First-principles data

Q: What does r²SCAN give for a tetragonal GaNi₂SbTi₂(101) slab (I-42d) (top layer Ni, then TiSb, Ni and TiGa, from the bulk band edges)?
A: The CBM depth below vacuum is 3.82 eV.

Task: estimate the HSE result for an orthorhombic O₇TaY₃(001) slab (Cmcm) (top layer 2 O, then YTa, from the bulk band edges).
Answer: CBM depth below vacuum 1.57 eV

Task: estimate the r²SCAN result for an orthorhombic CaO₂Zn(101) slab (Pnma) (top layer Zn, then O, from the bulk band edges).
Answer: CBM depth below vacuum 1.89 eV

Q: What does r2SCAN+U give for an orthorhombic GeO₄V(100) slab (Cmmm) (top layer O, then GeVO₂, from the bulk band edges)?
A: The CBM depth below vacuum is 5.49 eV.

Q: What does HSE give for the (010) surface of ZnF2 (Pbcn) (ending in 2 F over Zn, from the bulk band edges)?
A: The CBM depth below vacuum is 3.43 eV.

Task: estimate the r2SCAN+U result for a cubic F₆FeKRb₂(100) slab (top layer a half-occupied layer of Rb, then F, from the bulk band edges).
Answer: CBM depth below vacuum 1.78 eV

Q: What does r²SCAN give for the (110) surface of BaZrF6 (Cmme) (ending in 2 F over F, from the bulk band edges)?
A: The CBM depth below vacuum is 1.90 eV.

Q: What does r2SCAN+rVV10 give for an orthorhombic PbSe(111) slab (Cmcm) (top layer PbSe, then PbSe, from the bulk band edges)?
A: The CBM depth below vacuum is 3.76 eV.
In the lab, PbSe (Fm-3m) shows an electron affinity of 4.2 eV.

Q: What does HSE give for a hexagonal Ca₂IN(0001) slab (P6₃/mmc) (top layer a half-occupied layer of I, then Ca, from the bulk band edges)?
A: The CBM depth below vacuum is 2.84 eV.

Task: estimate the r²SCAN result for a tetragonal AgGaSe₄Zn₂(001) slab (I-42m) (top layer a half-occupied layer of Zn, then 2 Se, from the bulk band edges).
Answer: CBM depth below vacuum 4.24 eV

Q: What does r²SCAN give for a tetragonal BaMn₂P₂(001) slab (I4/mmm) (top layer a half-occupied layer of Ba, then P, from the bulk band edges) (remark: The ionisation energy lies outside the usual range, so it may be wrong)?
A: The CBM depth below vacuum is 0.67 eV.

Q: What does r²SCAN give for the (10-11) surface of Ba7Pd(BO3)6 (R-3) (ending in Ba over 2 O, from the bulk band edges)?
A: The CBM depth below vacuum is 2.20 eV.

Q: What does r2SCAN+rVV10 give for a monoclinic Cl₆K₂Ru(001) slab (C2/m) (top layer KCl₂, then Cl, from the bulk band edges)?
A: The CBM depth below vacuum is 5.52 eV.

Q: What does HSE give for a rhombohedral AsCdGaS(11-20) slab (R3m) (top layer AsCdGaS, then AsCdGaS, from the bulk band edges)?
A: The CBM depth below vacuum is 4.28 eV.

Q: What does r2SCAN+U give for a Tutton salt Rb₂Mn(SO₄)₂·6H₂O(10-2) slab (top layer H, then H and H, from the bulk band edges)?
A: The CBM depth below vacuum is 0.89 eV.

Q: What does r2SCAN+rVV10 give for the (001) surface of AgC2N3 (Pnma) (ending in N over CN and AgC, from the bulk band edges)?
A: The CBM depth below vacuum is 2.76 eV.